DFT results

H-elimination step cyclo[CCHCHCHCHCH]* → cyclo[CCCHCHCHCH]* + H* on an Ir(100) slab; rev-vdW-DF2; C-H bond length in the transition state (breaking bond): 1.44 angstrom; magnitude of the imaginary frequency at the transition state in the rigid-slab approximation: 662 cm^-1; net Bader charge on the adsorbate in the activated complex: -0.29 e; zero-point energy correction to the forward activation energy: -0.12 eV
amorphous phase of In-Ga-Zn-O with 1:1:4 cation stoichiometry, Zn atom (bonded to 4 O; to 5 O without the defect; 2.67 Å from the defect) at interstitial H (charge -1; as a hydroxyl; nearest metals Zn at 2.5 Å, Zn at 2.7 Å, Zn at 2.8 Å, Zn at 2.8 Å and Ga at 3.0 Å); r2SCAN (remark: such values missed their lab check; a learned potential made the glass; metals trap two of the electrons, and in HSE06 such forms are almost never as stable as charge +1); QCC C_Q for Zn-67: -26.0 MHz; quadrupole asymmetry parameter η: 0.53
amorphous phase of In-Ga-Zn-O with 2:1:2 cation stoichiometry, O vacancy with one H 3.8 Å away (charge 0; as H on metal; the missing O was bonded to 2 In and 1 Zn; the metals nearest to the vacant site are Zn at 1.6 Å, Ga at 1.8 Å, Zn at 2.2 Å, Zn at 3.1 Å and In at 3.1 Å); HSE06 (remark: not checked against measurements; a learned potential made the glass); energy of charge state q minus the mean energy of states q−1 and q+1 (q is never stable when positive): 1.61 eV
ZrN(100), starting from the clean surface, with 4.8 N per nm² each exchanged for 3 F, removal of one surface atom as ZrF4(g), in-plane supercell area: 0.84 nm2; rev-vdW-DF2//r2SCAN+rVV10 (remark: not checked against measurements; a rebuilt layer, which a real surface needn't reach; an upper bound); energy required for removal at the least strongly held site found, any ligands being taken from the surface: 2.45 eV
wurtzite aluminum nitride (P63mc, No. 186), S_N-Ga_Al associate, charge 0, spin 1/2, about Cs symmetry, nucleus: Ga with 3 N at 1.96 to 1.97 Å, 1 S at 2.36 Å and 1 Al at 2.63 Å, part of the defect and with the most spin; HSE06; ⁶⁹Ga quadrupolar coupling constant C_Q: 9.96 MHz; η: 0.75; spin density integrated over the atom's Voronoi cell: 0.296 electrons; l = 0 projected spin population in the atom's PAW sphere: 0.070 electrons; PAW-sphere p spin population of the atom: 0.103 electrons; integrated d spin density inside the atomic PAW sphere: 0.028 electrons
intergranular diffusion of silicon along the Σ3(112)[1-10] symmetrical tilt boundary of bcc molybdenum; PBEsol (remark: the same calculation in r2SCAN missed its lab check); activation energy for migration of the Si–vacancy pair on Mo sites along [1-10]: 1.38 eV; activation energy for migration of the Si–vacancy pair on Mo sites along [11-1]: 1.30 eV; activation energy for migration of the Si interstitial or interstitialcy along [1-10]: 1.27 eV; activation energy for migration of the Si interstitial or interstitialcy along [11-1]: 1.34 eV
O dangling bond (backed by two Al) with F in place of the O near the interface of amorphous Al2O3 on monolayer MoS2, 1.7 Å into the a-Al2O3 from interface 1; HSE06+D3(BJ) (remark: one site in one model); net spin moment, q = 0: 0.00 Bohr magnetons; closest-neighbor bond length of the F atom, to Al, charge state 0: 1.766 angstrom; atomic charge of F in the intrinsic atomic orbital basis, charge state 0: -0.50 e
(101) surface of α-cristobalite SiO2 with 4.9 Q³ silanols/nm², band of the bend of OH bonded to Si (mixed with the motion of the slab's own bonds; one mode per cell) at the reacting site after the step O-SiMe3* + SiH2Cl2 → O-SiH2Cl* + SiMe3Cl (earlier: SiMe3(NMe2) binds at O-H and loses NMe2 as HNMe2), slab model with a cell area of 1.6 nm²; PBEsol (remark: not checked against measurements; the product may have lower forms; less sure, as it couples to atoms that were held); infrared intensity per cell for polarization perpendicular to the surface: 37 km/mol
vacant Ge site near the interface between a SiO2 layer and the underlying Si0.5Ge0.5(001) held at the in-plane lattice constant of Si, Si0.5Ge0.5 side of interface 2, d = 3.3 Å, NN = 2 Ge + 2 Si; TASK (remark: one site in one model; one charge is only metastable; not converged with the cell's size; the same calculation in HSE06 missed its lab check); +1/0 CTL relative to the Si0.5Ge0.5 VBM: -0.19 eV
the aqueous cleavage of the Ge-O bond of Ge(OH)3-OSiH3 (a cluster model of SiGe's oxide) by H3PO4, 4 further explicit waters, etchant at 1 mol/L, associative path; ωB97M-V/C-PCM//B3LYP-D4 (remark: this method missed its lab check); Gibbs free energy of the reactant complex relative to the separated reactants at 25 °C: 33.3 kJ mol⁻¹; Gibbs energy of activation Δ‡G for TS1 measured from the isolated reactants (formation of the Ge-O bond, 25 °C): 41.9 kJ mol⁻¹; ΔG for forming the first intermediate, an adduct, from the separate reactants at 25 °C: 20.6 kJ mol⁻¹; G_rel of the 2nd TS (H transfer, 25 °C, reference: reactants at infinite separation): 44.6 kJ mol⁻¹; relative Gibbs energy of the adduct INT2 (25 °C, separated reactants as zero): 42.9 kJ mol⁻¹; relative Gibbs energy of TS3 (Ge-O scission, 25 °C, separated reactants = 0): 52.2 kJ mol⁻¹
Al2O3 on 4H-SiC(0001), interstitial H (charge -1; 5.2 Å into the 4H-SiC from the interface at the Si face (0001) of 4H-SiC; nearest its centre are H at 0.0 Å, Si at 1.8 Å and Si at 1.8 Å) in a stack; PBEsol on HSE06 geometries (remark: atoms' shifts narrowly missed their lab check; one small model of the interface); defect-induced initial-state Si 2p binding-energy shift averaged over 4 atoms 1.8 Å from the defect center: -0.43 eV; defect-induced initial-state C 1s binding-energy shift averaged over 5 atoms 2.2 Å from the defect center: -0.55 eV; initial-state C 1s binding energy shift due to the defect, for a single atom 2.3 Å from the defect centre: -0.54 eV; defect-induced initial-state Si 2p binding-energy shift averaged over 6 atoms 3.6 Å from the defect center: -0.37 eV
MoSi2 (molybdenum disilicide) (I4/mmm, No. 139), interstitial vanadium diffusion; PBEsol on r2SCAN geometries (remark: not checked against measurements); migration energy in the (001) plane: 0.69 eV; activation energy for migration in three dimensions: 1.95 eV
gallium zinc oxide (amorphous, 2 Ga per 1 Zn), O atom (bonded to 2 Ga and 1 Zn; 3.19 Å from the defect) at interstitial H (charge -1; as H on metal; nearest metals Zn at 1.6 Å, Ga at 1.9 Å, Ga at 2.9 Å, Ga at 2.9 Å and Ga at 3.0 Å); r2SCAN (remark: not checked against measurements; a learned potential made the glass; usually not the lowest form at this charge; without the cell's charged background, about 0.2 eV higher per unit of positive charge; with the core hole its sign may differ); O 1s XPS binding energy shift (initial-state approximation) referenced to the mean of all O sites in the defect-free film: -0.10 eV; O 1s BE shift (initial state only, same atom, defective minus pristine): -0.36 eV
tetragonal strontium titanate, Co_Ti defect, charge 0, spin 1/2, about C1 symmetry, nucleus: O with 1 Co at 1.82 Å, 1 Ti at 2.16 Å and 4 Sr at 2.67 to 2.74 Å, 1.82 Å from the atom with the most spin; HSE06 (remark: some of the distortion may be the host's own); smallest-magnitude principal value of the ¹⁷O hyperfine tensor: 0.20 MHz; ¹⁷O principal hyperfine coupling constant (middle by magnitude): 19.4 MHz; ¹⁷O HFC principal value A_ii (greatest in magnitude): -40.6 MHz; core-polarisation term of the isotropic ¹⁷O HFCC: 4.89 MHz
restructured bare (0001) surface of β-Si3N4 following adsorption of 2.7 chlorine atoms per square nanometer, in-plane supercell area: 1.50 nm2; r2SCAN+rVV10 (remark: a rebuilt layer, which a real surface needn't reach); average Bader charge, before surface modification, on surface Si atoms that receive 1 added Cl: 3.11 e; mean atoms-in-molecules (AIM) Bader charge after the modification for surface Si having 1 added Cl in its coordination shell: 3.16 e; starting mean length of the surviving Si–N back bonds at surface Si to which 1 added Cl will be bonded: 1.739 angstrom; average backbond length to N after the modification for surface Si bound to 1 of the added Cl (intact backbonds only): 1.735 angstrom
CH3NC(CH3)NCH2 adsorbed on the Al/Ru-terminated RuAl(110) surface; detailed balance with unit sticking on rev-vdW-DF2 (remark: this method missed its lab check on binding energies); log10 of the desorption rate constant in s⁻¹ at 200 °C: -14.0; log10 of the desorption rate constant in s⁻¹ at 300 °C: -8.2; log10 of the desorption rate constant in s⁻¹ at 400 °C: -4.2
O_i near the a-HfO2/a-InGa3Zn2O8 interface, on the a-HfO2 side, 0.7 Å from interface 1, bonds: 2 O at charge +2, 2 Hf and 2 Zn at charge -2; r2SCAN (remark: one site in one model; a metastable level in HSE06; the glass itself may hold the carrier; includes a wider rearrangement of the stack; the same calculation in HSE06 missed its lab check); -1/-2 CTL referenced to the VBM of amorphous InGa3Zn2O8: 0.78 eV
Si-O hydrolysis step in acidic wet etching of SiO2 (modeled by the SiF3-OSiH3 cluster) with aqueous H3O⁺, 6 extra explicit H2O, [etchant] = 1 M, associative pathway; ωB97M-V/C-PCM//B3LYP-D4 (remark: this method missed its lab check; rough, as its top isn't a saddle; probably too high, as the hydronium must stay beside the bond); Gibbs free energy barrier at 25 °C (largest rise from the reactants or any preceding minimum): 55.8 kJ mol⁻¹; log10 of the pseudo-first-order Eyring rate constant per bond in s⁻¹ at 25 °C and 1 mol/L etchant: 3.0
Sc(N(CH3)2)3 adsorbed on Al/Sc-terminated Al3Sc(111) precovered with 15.3 Al per nm², 2.03 nm² cell; rev-vdW-DF2 (remark: the surface itself rearranges; an adsorbed state may be short-lived); q_ads (Bader): -0.78 e; adsorption-induced work function change: -0.89 eV; maximum harmonic vibrational wavenumber of the adsorbate: 3016 cm^-1
interstitial H near the interface of amorphous La2O3 on amorphous SiO2, 3.1 Å into the amorphous La2O3 from interface 1, bonded to 1 La + 1 O at charge +1, bonded to 3 La at charge -1; HSE06 (remark: one site in one model; the H stays a proton, with its electrons on the stack's own atoms); net spin moment, q = 0: 1 Bohr magnetons; closest-neighbor bond length of the H atom, to O, charge state 0: 0.982 angstrom; atomic charge of H in the intrinsic atomic orbital basis, charge state 0: 0.29 e; Hirshfeld spin on the main spin-bearing atom, La, q = 0: 0.22 Bohr magnetons
the reaction Cu(C2H5)* → Cu* + C2H5* on Al/Cu-terminated θ-CuAl2(101); harmonic transition-state theory on rev-vdW-DF2 (remark: this method missed its lab check on barriers); log10 k_f(200 °C) in s⁻¹: 12.4; log10 k_f(300 °C) in s⁻¹: 12.4; log10 k_f(400 °C) in s⁻¹: 12.4; log10(k_rev/s⁻¹) at 300 °C, per site at unit coverages: 10.0
rutile-phase TiO2 containing 1 Y and 1 P in place of Ti atoms per 16 formula units, energetically most favorable arrangement found, no external stress, P1 space group, axes of the rutile parent cell with a ≤ b, single-domain fixed-cell response at 0 K; LDA (remark: the same calculation in r2SCAN+rVV10 missed its lab check; the rutile cell can't hold a distortion that may lower it; the cell is polar, so this may be a frozen ferroelectric's response; undoped rutile TiO2 comes out much too soft); dielectric constant along c between fields of ±1 MV/cm: 131; ΔP_c at 1 MV/cm (E ∥ c, stiffer sense): 11.35 μC cm⁻²; U_stored (1 MV/cm, E ∥ c, stiffer polarity): 5.24 J/cm³; induced dipole moment per unit volume at 1 MV/cm along +c or −c, whichever is dielectrically softer: 11.74 μC cm⁻²; electrostatic energy density stored under a field of 1 MV/cm applied in the softer sense of the c axis: 5.48 J/cm³
wurtzite gallium nitride (P63mc, No. 186), V_Ga-B_Ga associate, C1-symmetric defect with net charge 0; r2SCAN (remark: the ground state's spin is unsure); average distance between the defect B atom and 3 neighboring N atoms: 1.632 angstrom; total spin moment m_spin: 3 Bohr magnetons
AlN (space group P63mc) doped with 1.3×10²¹ cm⁻³ Si (2.78% of the Al sublattice), neutral dopants repeated periodically, r2SCAN lattice constants of the undoped host, site symmetry m (C_s), SOC neglected; HSE06 on r2SCAN geometries (remark: not checked against measurements; another form is close in energy, and other methods may prefer it); theoretical mean energy of the majority-spin in-gap impurity band above the valence band maximum: 4.57 eV; theoretical energy of the in-gap impurity band bottom in the majority-spin channel with respect to the valence band edge: 4.40 eV; theoretical upper edge of the majority-spin impurity band in the gap, measured from the valence band maximum: 4.63 eV; occupancy of the majority-spin in-gap impurity band: 100 %; projection of the spin-up (majority) in-gap impurity band onto the Si atom: 20 %; percentage of the dopant-induced majority-spin band in the gap residing on the atoms next to silicon: 30 %